Calculated properties

Calculations on trigonal CrFeTe₂ (P3̄m1, No. 164) with SevenNet-0 (machine-learned potential) yield a GH of 13.89 GPa, a Hill Young's modulus EH of 36.34 GPa, a single-crystal elastic constant C11 of 72.53 GPa, a single-crystal elastic constant C12 of 33.76 GPa, a single-crystal elastic constant C13 of 26.95 GPa and a single-crystal elastic constant C33 of 24.89 GPa.
With DFT (r2SCAN), we obtain for Hg2ZnTe2S (Cm) a GH of 17.53 GPa, a Hill Young's modulus EH of 46.89 GPa, a max. Γ phonon freq. (computed cell) of 291.4 cm-1, an enthalpy of mixing ΔH_mix from the Imm2 end members Hg₂ZnTe₃ and Hg₂ZnS₃ of 19.10 meV atom⁻¹, a Poisson's ratio (Voigt–Reuss–Hill average) of 0.337 and a vL (polycrystal) of 3.188 km/s.
Calculations on Ga6PAs5 (P3m1) with MACE-MPA-0+D3(BJ) (machine-learned potential) yield a GH of 36.27 GPa, a Hill Young's modulus EH of 94.29 GPa, a single-crystal elastic constant C11 of 126.9 GPa, a single-crystal elastic constant C12 of 58.58 GPa, a single-crystal elastic constant C13 of 42.44 GPa and a single-crystal elastic constant C33 of 168.3 GPa.
Calculations on rhombohedral Sb₅As₃ (R3m, No. 160) with DFT (PBE) yield a GH of 22.91 GPa, a Hill Young's modulus EH of 56.68 GPa, a max. Γ phonon freq. (computed cell) of 184.1 cm-1 and a mixing enthalpy (reference states: Sb and As, both in space group R3̄m) of 10.06 meV atom⁻¹.
Calculations on Cu3TaSeS3 (R3m) with PET-OMat-S+D3(BJ) (machine-learned potential) yield a GH of 26.74 GPa, a Hill Young's modulus EH of 67.08 GPa, a max. Γ phonon freq. (computed cell) of 404.8 cm-1, an enthalpy of mixing ΔH_mix from the P4̄3m end members Cu₃TaS₄ and Cu₃TaSe₄ of -3.447 meV atom⁻¹, a Poisson's ratio (Voigt–Reuss–Hill average) of 0.254 and a vL (polycrystal) of 3.792 km/s.
With MACE-MPA-0 (machine-learned potential), we obtain for orthorhombic Al₃PAs₂ (Imm2, No. 44) a GH of 38.94 GPa and a Hill Young's modulus EH of 102.0 GPa.
With DFT (PBE), we obtain for SnSi2Ge3 (Pmn21) a GH of 45.77 GPa, a Hill Young's modulus EH of 110.4 GPa, a Poisson's ratio (Voigt–Reuss–Hill average) of 0.206, a hardness (Vickers, empirical estimate) of 6.912 GPa and a vL (polycrystal) of 5.267 km/s.
With PET-OMAD-S (machine-learned potential), we obtain for monoclinic In₃Ga₃P₃Sb₂As (Cm, No. 8) a GH of 28.31 GPa, a Hill Young's modulus EH of 72.85 GPa, a max. Γ phonon freq. (computed cell) of 338.4 cm-1, an enthalpy of mixing ΔH_mix from the P1 end members InGaPAs and InGaPSb of -6.429 meV atom⁻¹, a Poisson's ratio (Voigt–Reuss–Hill average) of 0.287 and a hardness (Vickers, empirical estimate) of 4.275 GPa.
Calculations on TiBi2AlO6 (R-3) with MACE-MPA-0 (machine-learned potential) (remark: doubtful: the cell is unstable against strain in DFT) yield a GH of 46.75 GPa, a Hill Young's modulus EH of 124.4 GPa, a single-crystal elastic constant C11 of 205.2 GPa, a single-crystal elastic constant C12 of 124.6 GPa, a single-crystal elastic constant C13 of 70.11 GPa and a single-crystal elastic constant C33 of 179.8 GPa.
With GFN1-xTB (tight binding), we obtain for monoclinic Al₅InP₄As₂ (Cm, No. 8) a GH of 30.05 GPa, a Hill Young's modulus EH of 78.31 GPa, a max. Γ phonon freq. (computed cell) of 393.6 cm-1 and an enthalpy of mixing ΔH_mix from the Cm end members In₃P₂As and Al₃P₂As of -106.2 meV atom⁻¹.
Calculations on monoclinic FeCo₂Pd₅ (Pm, No. 6) with MACE-MPA-0 (machine-learned potential) yield a GH of 61.54 GPa, a Hill Young's modulus EH of 164.7 GPa and a max. Γ phonon freq. (computed cell) of 236.8 cm-1.
Calculations on monoclinic NiCuSe₂S₂ (P2/m, No. 10) with MACE-MPA-0 (machine-learned potential) yield a GH of 26.04 GPa and a Hill Young's modulus EH of 69.93 GPa.
With DFT (PBE), we obtain for rhombohedral ordered InP₀.₈As₀.₂ (R3m, No. 160) a GH of 29.96 GPa, a Hill Young's modulus EH of 76.42 GPa, a single-crystal elastic constant C11 of 103.0 GPa, a single-crystal elastic constant C12 of 36.93 GPa, a single-crystal elastic constant C13 of 30.15 GPa and a single-crystal elastic constant C33 of 110.1 GPa.
Calculations on MgZr2O5 (Cmcm) with rigid-ion Morse (force field) yield a GH of 68.69 GPa and a Hill Young's modulus EH of 180.5 GPa.
Calculations on trigonal BaSr₂TiSn₂O₉ (P3̄m1, No. 164) with DFT (PBE) yield a GH of 89.83 GPa, a Hill Young's modulus EH of 224.2 GPa, a single-crystal elastic constant C11 of 269.3 GPa, a single-crystal elastic constant C12 of 87.75 GPa, a single-crystal elastic constant C13 of 87.74 GPa and a single-crystal elastic constant C33 of 267.4 GPa.
With GFN1-xTB (tight binding), we obtain for cubic ordered Sn₀.₁₂₅Si₀.₃₇₅Ge₀.₅ (P4̄3m, No. 215) a GH of 32.14 GPa, a Hill Young's modulus EH of 84.34 GPa and an enthalpy of mixing ΔH_mix from the F4̄3m end members SnGe and SiGe of -25.59 meV atom⁻¹.